{"compound": "MgSnCSe", "space_group": "Amm2, orthorhombic", "method": "MACE-MPA-0 (machine-learned potential)", "bulk modulus [GPa]": 70}
{"compound": "ZrPd3", "space_group": "Pm-3m, cubic", "method": "rev-vdW-DF2", "bulk modulus [GPa]": 185}
{"compound": "Sc4PtNi2Ga", "space_group": "R-3m, rhombohedral", "method": "HSEsol", "bulk modulus [GPa]": 121}
{"compound": "Lu3O", "space_group": "P6_322, hexagonal", "method": "PBEsol", "bulk modulus [GPa]": 79}
{"compound": "scandium arsenide (ScAs)", "space_group": "P6_3/mmc, hexagonal", "system": "on the lattice of ScSb", "method": "PET-OMat-S (machine-learned potential)", "bulk modulus [GPa]": 27}
{"compound": "potassium uranate (K2UO4)", "space_group": "Cmmm, orthorhombic", "method": "revPBE0", "bulk modulus [GPa]": 36}
{"compound": "RaSrSTe", "space_group": "R3m, rhombohedral", "method": "PET-MAD-S 1.6+D3(BJ) (machine-learned potential)", "bulk modulus [GPa]": 41}
{"compound": "calcium orthotellurate (Ca3TeO6)", "space_group": "R-3, rhombohedral", "method": "MACE-MPA-0 (machine-learned potential)", "bulk modulus [GPa]": 103}
{"compound": "TiCu2Ga", "space_group": "Fm-3m, cubic", "method": "GAM", "bulk modulus [GPa]": 122}
{"compound": "Cu2InBSe4", "space_group": "Aem2", "method": "PET-OMat-S (machine-learned potential)", "bulk modulus [GPa]": 64}
{"compound": "Au6CdPb", "space_group": "Pmm2, orthorhombic", "method": "HSE06", "bulk modulus [GPa]": 87}
{"compound": "barium digermanide (BaGe2)", "space_group": "P6/mmm, hexagonal", "method": "LDA", "bulk modulus [GPa]": 47}
{"compound": "Ir7Ag", "space_group": "Fm-3m, cubic", "method": "PBEsol", "bulk modulus [GPa]": 344}
{"compound": "Ni4CuAl3", "space_group": "P4/mmm, tetragonal", "method": "PET-OMat-S (machine-learned potential)", "bulk modulus [GPa]": 163}
{"compound": "BaSrO2", "space_group": "P4/mmm, tetragonal", "method": "MACE-MPA-0 (machine-learned potential)", "bulk modulus [GPa]": 73}
{"compound": "PbGe3O8", "space_group": "C2/m, monoclinic", "method": "PBEsol", "bulk modulus [GPa]": 197}
{"compound": "Cu4Si", "space_group": "I4/m, tetragonal", "method": "HSE06", "bulk modulus [GPa]": 138}
{"compound": "PdSiS", "space_group": "Pca2_1, orthorhombic", "method": "r²SCAN", "bulk modulus [GPa]": 126}
{"compound": "Pd2AuAl", "space_group": "P4/mmm, tetragonal", "method": "r²SCAN", "bulk modulus [GPa]": 167}
{"compound": "Ca2CdO3", "space_group": "Immm, orthorhombic", "system": "on the lattice of Ca2MgO3", "method": "LDA", "bulk modulus [GPa]": 188}
{"compound": "CdAlSbTe", "space_group": "R3m, rhombohedral", "method": "r²SCAN", "bulk modulus [GPa]": 48}
{"compound": "ZrAgGe2", "space_group": "P4/nmm, tetragonal", "method": "HSE06", "bulk modulus [GPa]": 116}
{"compound": "Ni5Cu", "space_group": "P-6m2, hexagonal", "method": "EAM (force field)", "bulk modulus [GPa]": 147}
{"compound": "Cu3Au-type PdCu3", "method": "r²SCAN", "bulk modulus [GPa]": 169}
{"compound": "C12H14N4O6Cd", "space_group": "P-1", "method": "rVV10", "bulk modulus [GPa]": 17}
{"compound": "LaAg4Al3", "space_group": "R-3m", "method": "PET-OMat-S (machine-learned potential)", "bulk modulus [GPa]": 76}
{"compound": "Fe2PtGa3", "space_group": "P4/mmm, tetragonal", "method": "SevenNet-0 (machine-learned potential)", "bulk modulus [GPa]": 113}
{"compound": "PS2", "space_group": "P-3m1, trigonal", "system": "on the lattice of AsS2", "method": "LDA", "bulk modulus [GPa]": 33}
{"compound": "PtLi8", "space_group": "I4/mmm, tetragonal", "method": "PET-OMat-S (machine-learned potential)", "bulk modulus [GPa]": 21}
{"compound": "TiMo4Ge3", "space_group": "I4/mmm, tetragonal", "method": "PET-OMat-S (machine-learned potential)", "bulk modulus [GPa]": 176}
{"compound": "Hf3Sn2", "space_group": "P4/mbm, tetragonal", "method": "SevenNet-l3i5 (machine-learned potential)", "bulk modulus [GPa]": 118}
{"compound": "IrCo11", "space_group": "P-62m, hexagonal", "method": "SevenNet-l3i5 (machine-learned potential)", "bulk modulus [GPa]": 163}